Sr3ZrHf2O9 [P4/mmm], +3% biaxial strain in the (001) plane / GGA-PBEsol / lattice constant a 4.237 Å / lattice constant c 12.20 Å / density 6.482 g/cm³ / mean distance to the nearest neighbour 2.247 Å / shortest distance from O to its first shell of neighbours 2.029 Å / longest distance from O to its first shell of neighbours 2.119 Å
FeNbTe3 [P21/m], no spin / PBE+D3(BJ) / lattice constant a 7.182 Å / lattice constant b 3.487 Å / lattice constant c 9.870 Å / density 7.543 g/cm³ / mean distance to the nearest neighbour 2.602 Å